r2SCAN+rVV10 with HSE06 band edges predicts that rhombohedral BaTiO3(11-20) covered by monoclinic AlGa3N4(010) [wurtzite (11-20)] has a VBO (AlGa3N4 relative to BaTiO3) of 1.40 eV and a CBO (AlGa3N4 relative to BaTiO3) of 1.46 eV. r2SCAN+rVV10 with HSE06 band edges predicts that rhombohedral Al6Ge5(10-11) covered by orthorhombic MgGeN2(010) has a VBO (MgGeN2 relative to Al6Ge5) of -2.49 eV and a CBO (MgGeN2 relative to Al6Ge5) of 0.872 eV. r2SCAN+rVV10 with HSE06 band edges predicts that cubic HfO2(110) covered by orthorhombic CdP2(100) has a VBO (CdP2 relative to HfO2) of 2.69 eV and a CBO (CdP2 relative to HfO2) of -0.627 eV. r2SCAN+rVV10 with HSE06 band edges predicts that cubic AlP(110) covered by cubic FeSi(110) has a VBO (FeSi relative to AlP) of 1.19 eV and a CBO (FeSi relative to AlP) of 0.381 eV. r2SCAN+rVV10 with HSE06 band edges gives R-3c CaCO3(10-14) on Pna21 ZnSiN2(010) a VBO (CaCO3 relative to ZnSiN2) of -1.74 eV and a CBO (CaCO3 relative to ZnSiN2) of 0.511 eV. r2SCAN+rVV10 with HSE06 band edges gives hexagonal MoSe2(0001) covered by cubic LiF(100) a VBO (LiF relative to MoSe2) of -4.29 eV and a CBO (LiF relative to MoSe2) of 6.16 eV. r2SCAN+rVV10 with HSE06 band edges predicts that TiO2(101) (P42/mnm) covered by tetragonal Bi2MgO6(101) has a VBO (Bi2MgO6 relative to TiO2) of -0.471 eV and a CBO (Bi2MgO6 relative to TiO2) of -2.78 eV. r2SCAN+rVV10 with HSE06 band edges gives Fm-3m RbBr(100) on F-43m GaAs(100), fit 2 a VBO (RbBr relative to GaAs) of -2.88 eV and a CBO (RbBr relative to GaAs) of 1.18 eV. r2SCAN+rVV10 with HSE06 band edges predicts that cubic Sr3BiN(110) covered by tetragonal AlInAs2(100) [zincblende (110)] has a VBO (AlInAs2 relative to Sr3BiN) of -1.04 eV and a CBO (AlInAs2 relative to Sr3BiN) of -0.371 eV. r2SCAN+rVV10 with HSE06 band edges gives cubic NaCl(100) covered by orthorhombic Cs2S(001) a VBO (Cs2S relative to NaCl) of 3.23 eV and a CBO (Cs2S relative to NaCl) of -0.239 eV. r2SCAN+rVV10 with HSE06 band edges gives P-3m1 CaZn2As2(0001) on Fm-3m SrF2(111) a VBO (CaZn2As2 relative to SrF2) of 6.38 eV and a CBO (CaZn2As2 relative to SrF2) of -1.48 eV. r2SCAN+rVV10 with HSE06 band edges predicts that P63/mmc MoTe2(0001) on Fm-3m K2Se(111) has a VBO (MoTe2 relative to K2Se) of -0.427 eV and a CBO (MoTe2 relative to K2Se) of -2.18 eV. r2SCAN+rVV10 with HSE06 band edges predicts that cubic Ge(110) covered by orthorhombic SrHfO3(010), coincidence cell 4 has a VBO (SrHfO3 relative to Ge) of -3.70 eV and a CBO (SrHfO3 relative to Ge) of 1.37 eV. When the interface of SrHfO3 with Ge is measured, the valence band offset is 3.27 eV (Ge's edge is the higher). r2SCAN+rVV10 with HSE06 band edges predicts that R-3c Al2O3(01-12) on Fm-3m K2SnCl6(100) has a VBO (Al2O3 relative to K2SnCl6) of 1.69 eV and a CBO (Al2O3 relative to K2SnCl6) of 6.19 eV. r2SCAN+rVV10 with HSE06 band edges gives R-3m Sr2NBr(0001) on P63/mmc InSe(0001) a VBO (Sr2NBr relative to InSe) of -0.157 eV and a CBO (Sr2NBr relative to InSe) of 1.60 eV. r2SCAN+rVV10 with HSE06 band edges gives orthorhombic BaTiO3(100) covered by cubic LaN(100) a VBO (LaN relative to BaTiO3) of 1.60 eV and a CBO (LaN relative to BaTiO3) of -1.28 eV. r2SCAN+rVV10 with HSE06 band edges predicts that orthorhombic Ca2Sn(001) covered by monoclinic HfZrO4(001) [ferroelectric hafnia (100)], coincidence cell 2 has a VBO (HfZrO4 relative to Ca2Sn) of -5.28 eV and a CBO (HfZrO4 relative to Ca2Sn) of 0.0639 eV. r2SCAN+rVV10 with HSE06 band edges predicts that tetragonal CuGaS2(110) covered by cubic NbRuSb(110) has a VBO (NbRuSb relative to CuGaS2) of 0.402 eV and a CBO (NbRuSb relative to CuGaS2) of -0.789 eV. r2SCAN+rVV10 with HSE06 band edges gives F-43m BAs(110) on Fd-3m Ge(110), fit 4 a VBO (BAs relative to Ge) of -0.219 eV and a CBO (BAs relative to Ge) of 0.864 eV. r2SCAN+rVV10 with HSE06 band edges predicts that cubic BP(110) covered by orthorhombic Sc2Se3(001) has a VBO (Sc2Se3 relative to BP) of -0.126 eV and a CBO (Sc2Se3 relative to BP) of -0.828 eV. r2SCAN+rVV10 with HSE06 band edges predicts that P2/c MgWO4(010) on R-3c Al2O3(01-12) has a VBO (MgWO4 relative to Al2O3) of -1.00 eV and a CBO (MgWO4 relative to Al2O3) of -4.39 eV. r2SCAN+rVV10 with HSE06 band edges predicts that F-43m AlP(110) on P-3m1 BaMg2P2(0001) has a VBO (AlP relative to BaMg2P2) of -0.0601 eV and a CBO (AlP relative to BaMg2P2) of 0.449 eV. r2SCAN+rVV10 with HSE06 band edges gives P-62m CaAgP(10-10) on F-43m CuI(111)A a VBO (CaAgP relative to CuI) of 0.960 eV and a CBO (CaAgP relative to CuI) of -1.45 eV. r2SCAN+rVV10 with HSE06 band edges gives Ia-3 La2O3(110) on F-43m GaN(110) a VBO (La2O3 relative to GaN) of -0.822 eV and a CBO (La2O3 relative to GaN) of 1.08 eV. When the interface of GaN with La2O3 is measured, the valence band offset is 1.9 eV (GaN's edge is the higher, MBE film, XPS) and the conduction band offset is 0.9 eV (La2O3's edge is the higher, MBE film, XPS).